* NaCl-type GaN: GW (G₀W₀@r²SCAN) theoretical largest Eg near the Fermi energy 1.792 eV, theoretical HOMO-LUMO gap 1.792 eV [lab value: GaN (2H, P63mc): band gap = 3.4 eV]
* cubic O8SiSn6 (F-43m), substitutional selenium impurity at the tin site, 8.33% Se: DD-r²SCANH (remark: doubtful: the cell's symmetry or starting geometry may have kept it from a lower structure) theoretical largest Eg near the Fermi energy 2.445 eV, theoretical HOMO-LUMO gap 2.445 eV
* monoclinic LaN6Y5 (C2/m), substitutional gadolinium impurity at the lanthanum site, 1 in 4: PBE0 theoretical largest Eg near the Fermi energy 1.658 eV, theoretical HOMO-LUMO gap 1.658 eV, total spin magnetic moment of the cell 7 Bohr magnetons, largest single-site spin moment (m_max) 6.969 Bohr magnetons
* monoclinic O7PbTi3 (P21/m), substitutional gold impurity at the lead site, 1 in 4: DFT (r2SCAN) theoretical largest Eg near the Fermi energy 0.777 eV, theoretical HOMO-LUMO gap 0.477 eV
* monoclinic HgMgTe5Zn3 (Cm), neutral magnesium-on-zinc antisite (site 2 of 3), 30-atom cell: r²SCAN+D4 theoretical largest Eg near the Fermi energy 1.033 eV, theoretical HOMO-LUMO gap 1.033 eV
* Ga4Se3S (Pmn21), neutral Ga vacancy (site 4 of 4), 32-atom cell: DD-PBE0 (remark: doubtful) theoretical largest Eg near the Fermi energy 0.877 eV, total spin magnetic moment of the cell 0.500 Bohr magnetons, largest single-site spin moment (m_max) 0.072 Bohr magnetons
* Rh2O3(II)-type Al2O3, substitutional cerium impurity at the aluminum site, 1 in 16: DFT (PBEsol) theoretical largest Eg near the Fermi energy 4.556 eV, theoretical HOMO-LUMO gap 0.023 eV [lab value: undoped Al2O3 (α, R-3c): band gap = 8.7 eV (single crystal)]
* triclinic ordered Ge3.5Si3.5C (P1): hybrid DFT (HSE06) theoretical largest Eg near the Fermi energy 0.231 eV, theoretical HOMO-LUMO gap 0.231 eV
* monoclinic Fe2LiN3Sr2 (C2/c), substitutional cobalt impurity at the iron site, 1 in 8: B3LYP theoretical largest Eg near the Fermi energy 2.049 eV, theoretical HOMO-LUMO gap 2.049 eV, total spin magnetic moment of the cell 1 Bohr magnetons, largest single-site spin moment (m_max) 2.873 Bohr magnetons
* Li3LaAt6 (C2): hybrid DFT (HSE06) theoretical largest Eg near the Fermi energy 3.691 eV, theoretical HOMO-LUMO gap 3.691 eV
* rhombohedral GaIn2N4Sc (R3m): SCAN theoretical largest Eg near the Fermi energy 1.613 eV, theoretical HOMO-LUMO gap 1.613 eV
* trigonal AgPt2S3 (P-3m1): rev-vdW-DF2 theoretical largest Eg near the Fermi energy 0.219 eV, theoretical HOMO-LUMO gap 0.219 eV
* monoclinic Cd2HgSeTe2 (C2): DFT (r2SCAN) theoretical largest Eg near the Fermi energy 0.710 eV, theoretical HOMO-LUMO gap 0.710 eV
* monoclinic AlO4W (C2/m), substitutional boron impurity at the aluminum site, 1 in 8: hybrid DFT (HSE06) (remark: doubtful: the cells may differ in a second way, such as a distortion that only some of them made, so their differences needn't come from the stated change) theoretical largest Eg near the Fermi energy 2.031 eV, theoretical HOMO-LUMO gap 2.031 eV
* zinc-blende CdSe, substitutional tellurium impurity at the cadmium site, 25% Te: DFT (r2SCAN) theoretical largest Eg near the Fermi energy 0.786 eV, theoretical HOMO-LUMO gap 0.786 eV [lab value: undoped CdSe (zincblende, F-43m): band gap = 1.7 eV (300 K)]
* orthorhombic MnS4Y2 (Cmc21): HISS (remark: not the ground state) theoretical largest Eg near the Fermi energy 2.055 eV, theoretical HOMO-LUMO gap 2.055 eV, largest single-site spin moment (m_max) 4.591 Bohr magnetons